DFT results

We ran HISS on TaNb2Cu6In3 [Cmmm] and found that its calculated band gap is 0.00 eV.